Simulation summary

DFT-r2SCAN run on Y-Ru-Ga compound YRuGa5 (P4/mmm), neutral Ru on the Y site (Ru_Y), supercell size: 28 atoms, reference: pure elements finished: formation energy = 4.48 eV
optB88-vdW run on Ta-Ru-Al compound Ta2RuAl3 (P63/mmc), (10-10) surface, 4.4 Å thick finished: calculated band gap = 0.00 eV
SCAN+rVV10 run on Hf-Au-Al compound HfAuAl (P-6m2), neutral Al on the Au site (Al_Au), 36 atoms/cell finished: density of states within about 0.4 eV of the Fermi level = 0.451 states/eV per atom
optB86b-vdW run on Ti-Rh-Cu-Al compound Ti2RhCuAl8 (P4/mmm), Hg dopant on an Al site (Hg_Al) (next to 5 Al, 2 Rh and 2 Ti), substitution level 1/16 finished: density of states within about 0.4 eV of the Fermi level = 0.535 states/eV per atom